Simulation summary

Formula, Symmetry, lab value, Functional, Result
chalcopyrite CuGaSe2, I-42d, "density = 5.56 g/cm³ (chalcopyrite), cohesive energy = 3.456 eV per atom (heat of atomization)", DFT-r2SCAN, mass density 5.54 g/cm³; signed distance to the hull of all other phases (positive above) -61 meV atom⁻¹; E_coh per atom 3.52 eV/atom
K2Tl4Cu3Cl10, No. 25, -, DFT-r2SCAN, mass density 4.91 g/cm³; signed distance to the hull of all other phases (positive above) 30 meV atom⁻¹; E_coh per atom 3.02 eV/atom; N(E_F) 0.27 per eV per atom
La2IBr2, No. 12, -, r2SCAN+rVV10, calculated E_gap 0.30 eV
NaTiF4, Pbcn, -, DFT-r2SCAN, mass density 3.09 g/cm³; signed distance to the hull of all other phases (positive above) -24 meV atom⁻¹; E_coh per atom 5.02 eV/atom
NaMgF3, No. 62, -, r2SCAN+rVV10, net magnetization 0.00 μB per atom
KLaTe2, No. 166, -, DFT-PBE, mass density 4.53 g/cm³; E_coh per atom 3.98 eV/atom
K2OsO4, I4/mmm, -, DFT-r2SCAN, mass density 5.53 g/cm³; signed distance to the hull of all other phases (positive above) 62 meV atom⁻¹; E_coh per atom 4.54 eV/atom; N(E_F) 0.32 per eV per atom
Ca3Cu2O4Br2, I4/mmm, -, r2SCAN+rVV10, volume per atom 15.7 Å3/atom